crystal & case & functional & remark & result \\
\hline
a-InGaO (In:Ga = 1:1) & O atom (neighbours Ga at 1.87 Å (which has 5 O), Ga at 1.89 Å (5 O), In at 2.07 Å (5 O); 3.64 Å from the defect) at an O vacancy (charge +2; the missing O was bonded to 3 In; nearest metals In at 1.9 Å, In at 2.3 Å, In at 2.4 Å, In at 3.1 Å and Ga at 3.2 Å) & HSE06 on r²SCAN geometries & such values missed their lab check; a learned potential made the glass & ¹⁷O NMR quadrupolar coupling parameter C_Q 4.41 MHz; quadrupole asymmetry parameter η 0.34 \\
a-InZnO (In:Zn = 1:5) & O atom (bonded to 1 In and 3 Zn; 3.80 Å from the defect) at an O vacancy holding two H (charge 0; as two H on metals; the missing O was bonded to 3 In; nearest metals In at 2.0 Å, In at 2.3 Å, In at 2.8 Å, Zn at 3.5 Å and Zn at 3.6 Å) & HSE06 on r²SCAN geometries & such values missed their lab check; a learned potential made the glass & ¹⁷O NMR quadrupolar coupling parameter C_Q -2.33 MHz \\